At the RPBE level, half-Heusler MgPtSb(111) shows a dissociative chemisorption energy of CH₄ with fragments on neighbouring sites at the RPBE level of 0.90 eV.
According to DFT (r2SCAN), MgAu₈ (C2/m) has a V/N of 18 Å³/atom.
According to DFT (r2SCAN), NaRa₃SbO₆ (R3̄c) has a theoretical density of 7.83 g/cm³, an E_hull (compound itself excluded from the hull) of -105 meV/atom and an atomization energy per atom of 4.68 eV/atom.
At the DFT (r2SCAN) level, LaIrGe₂ (Cmcm) shows a total magnetic moment per atom of 0.0 μB per atom.
At the HSE (33% exact exchange) with charged-cell correction level, Ga₂O₃ containing 10^19.2 Mg atoms/cm³, grown at 1300 °C and anion richness 1 (0 = anion-poor, 1 = anion-rich) shows an EA − EV of 1.25 eV.
At the DFT (r2SCAN) level, A-type Y₂O₃(0001) shows a VBM depth below vacuum of 6.6 eV.
According to DFT (r2SCAN), K₅LiSc₆Cl₁₂F₁₂ (P2₁) has a theoretical density of 2.36 g/cm³, an E_hull (compound itself excluded from the hull) of 15 meV/atom and an atomization energy per atom of 4.74 eV/atom.
At the DFT (r2SCAN) level, BaMg₂F₆ (C2/m) shows a theoretical density of 3.63 g/cm³, an E_hull (compound itself excluded from the hull) of 56 meV/atom and an atomization energy per atom of 5.10 eV/atom.
According to the study of doping limits (r²SCAN+rVV10, against HSE06's band edges), chalcopyrite LiGaTe₂ (I4̄2d) has an E_CBM − E_pin for n-type doping of 0.89 eV.
In experiments on Bi2Te2Se (R-3m), the formation enthalpy is -112 kJ/mol, or -0.232 eV/atom. According to r²SCAN+D4, tetradymite-type Bi₂Te₂Se has a formation energy of -0.3 eV/atom.
At the r²SCAN+D4 level, B₂S₂O₉ (C2) shows a V/N of 11 Å³/atom.
At the r²SCAN+rVV10 level, Zr₂RePd(211) (Fm3̄m) shows an electron work function of 3.7 eV.
At the PET-MAD, on a structure that it relaxed and DFT didn't level, FeSn₂(110) (I4/mcm) shows a MLIP adsorption energy E_ads of C at the MLIP-relaxed geometry of 1.68 eV, a MLIP adsorption energy E_ads of O at the MLIP-relaxed geometry of -0.35 eV and a ΔE_ads(C*) − ΔE_ads(O*) (MLFF energies, MLFF-optimised structures) of 2.03 eV.
At the DFT (r2SCAN) level, Cs₆Gd₄O₉ (P3̄m1) shows a theoretical density of 5.51 g/cm³, an E_hull (compound itself excluded from the hull) of 80 meV/atom and an atomization energy per atom of 4.87 eV/atom.
At the hybrid DFT (HSE06) level, Cs6S11 (P1) shows a calculated energy gap of 2.5 eV.
At the DFT (r2SCAN) level, SrPbO2F2 (P-4m2) shows a theoretical density of 6.89 g/cm³ and an atomization energy per atom of 4.42 eV/atom.